Simulation summary

| Crystal | Method | Remark | ΔE (surface-bond-breaking vs lowest-energy intact configuration) [eV] |
|---|---|---|---|
| SiO₂(101)-supported Ru_2 (α-cristobalite phase, 2.4 –OSiMe3 and 2.4 –OH per nm² of surface) | r2SCAN+rVV10 | this method missed its lab check; reactions weren't searched for, so a lower one may exist | -1.88 |
| Ta_5 supported on β-Si₃N₄ (10-10) with 4.5 NH₂ per nm² and 4.5 NH per nm² | r2SCAN+rVV10 | this method missed its lab check; reactions weren't searched for, so a lower one may exist | -1.45 |
| a 3-atom Ni cluster on monolayer 1T-PtSe2 | r2SCAN+rVV10 | this method missed its lab check; reactions weren't searched for, so a lower one may exist | -2.65 |